First-principles data

the step MoOCl4* + H* → MoOCl3* + HCl* on Mo5Si3(110) with Si termination was studied in optB88-vdW//rev-vdW-DF2 (remark: the same calculation in rev-vdW-DF2 missed its lab check), where its E_act vs. separately adsorbed reactants equals 2.09 eV.
Within r2SCAN+rVV10, a single Co adatom on two layers of pseudomorphic Co on Cu(100) (remark: not checked against measurements; the added element's arrangement is assumed) is found to have a hopping barrier along the easiest diffusion direction of 0.763 eV and an adatom–surface atom exchange barrier, Eex of 1.294 eV.
Within r2SCAN+rVV10, wurtzite AlN with Be on 2.08% of the cation sites and O on 2.08% of the anion sites (stress-free, one quasi-random Al47BeN47O cell, single domain) (remark: this method missed its lab check) is found to have a d33 of 5.1 pm/V, a d31 of -2.1 pm/V, a d15 of -2.5 pm/V and a d33,f (clamped film, along c) of 3.98 pm/V.
Within harmonic transition-state theory on RPBE//rev-vdW-DF2, the reaction Ta(N(CH3)2)3N* + H* → Ta(N(CH3)2)2N* + HN(CH3)2* on N-terminated ε-TaN(10-11) (remark: a lower path, on which other bonds change too, may exist) is found to have a log10 of the site-normalized forward rate constant in s⁻¹ at unit coverages, 200 °C of -9.2, a log10 of the site-normalized forward rate constant in s⁻¹ at unit coverages, 300 °C of -5.3, a log10 of the site-normalized forward rate constant in s⁻¹ at unit coverages, 400 °C of -2.5 and a log10 of the reverse rate coefficient in s⁻¹ per surface site at 300 °C, for unit coverages of the reacting species of -6.6.
gaseous Cr(PF3)2 (name: bis(trifluorophosphine)chromium) was studied in ωB97M-V without VV10//ωB97X-D3(BJ), where its permanent dipole moment equals 4.36 D.
Within TASK on r2SCAN geometries, GaN (space group P63mc) with 2.08% Ge occupancy of the Ga sites (9.2×10²⁰ Ge atoms per cm³) (periodic array of neutral dopants, at the undoped r2SCAN lattice, no spin-orbit coupling) (remark: not checked against measurements) is found to have an rms electron–impurity matrix element times supercell volume at momentum transfer 0.61 Å⁻¹, 1.21 eV from the band edge of 73 eV Å³.
Within r2SCAN+rVV10, single Cr atom on freestanding monolayer 1H-WSe2 with one W and three adjacent Se atoms removed from the upper face (at the transition state for passing through) is found to have a distortion energy of the sheet of 1.48 eV.
Boron substituting for oxygen in alpha-OSn was studied in r2SCAN+rVV10 (remark: this charge state isn't settled), where its nearest-neighbour B–O distance, charge state +2 equals 1.32 angstrom, its Δr(B) from the lattice site, q = +2 equals 0.70 angstrom, its nearest-neighbour B–Sn distance, charge state -1 equals 2.21 angstrom and its Δr(B) from the lattice site, q = -1 equals 0.09 angstrom.
Within LAK on r2SCAN geometries, an In atom (bonded to 5 O at 2.05 to 2.25 Å) in amorphous InGaZnO_x (In/Ga/Zn molar ratio 5/1/6) (defect-free, quenched sample 2) (remark: such values missed their lab check, which had only other elements; a learned potential made the glass) is found to have a ¹¹⁵In quadrupolar coupling constant C_Q of 150 MHz.
the gas-phase reaction WOI3 → WI3 + O was studied in CCSD(T)//PBE0-D3(BJ) (remark: not checked against measurements), where its reaction enthalpy at 298 K equals 685.4 kJ mol⁻¹.
Within HISS, substitutional F at the O site in a-InGaZnO with In:Ga:Zn = 1:1:4 (at an O site originally bonded to Ga at 1.86 Å, Zn at 2.06 Å, In at 2.09 Å, Fermi level at the conduction band minimum, against ½F2 and ½O2) (remark: a learned potential made the glass; not checked against measurements; one site in one model; may include the glass's own relaxation; includes a lasting rearrangement of the glass) is found to have an E_form, charge state -1 of 0.55 eV.
Within r2SCAN, a Ga atom (bonded to 4 O at 1.83 to 1.87 Å) in amorphous InGaZnO_x (In/Ga/Zn molar ratio 2/3/1) (defect-free, quenched sample 2) (remark: such values missed their lab check; a learned potential made the glass) is found to have a ⁷¹Ga quadrupole coupling constant (C_Q) of 8.0 MHz and an asymmetry ηQ of the quadrupole coupling tensor of 0.64.